Computed values

- amorphous In-Ga-Zn oxide (In:Ga:Zn = 4:2:3), O atom (neighbours In at 2.12 Å (which has 6 O), In at 2.15 Å (4 O), In at 2.16 Å (5 O), In at 2.27 Å (6 O); 2.86 Å from the defect) at an O vacancy (charge +1; the missing O was bonded to 2 In and 1 Zn; nearest metals In at 2.0 Å, Zn at 2.1 Å, In at 2.2 Å, Ga at 3.5 Å and In at 3.5 Å): r2SCAN (remark: not checked against measurements; a learned potential made the glass; it may ionize in a larger cell; this form is never the stable one in HSE06) ¹⁷O isotropic hyperfine coupling constant -57.4 MHz, smallest-magnitude principal value of the ¹⁷O hyperfine tensor -51.3 MHz, ¹⁷O hyperfine tensor eigenvalue of second-largest magnitude -51.5 MHz, largest-magnitude principal component of the oxygen-17 hyperfine interaction -69.5 MHz
- TaSi₂ (tantalum disilicide) (space group No. 180), tantalum self-interstitial: r2SCAN (remark: this method missed its lab check on diffusion in compounds; a lower path may exist) in-plane migration energy E_m (⊥ c) 0.98 eV, sum of defect formation energy and basal-plane migration barrier, stoichiometric crystal at 300 °C 7.92 eV, migration energy along the c axis 0.91 eV, c-axis diffusion activation energy Q, E_f + E_m, stoichiometric composition at 300 °C 7.84 eV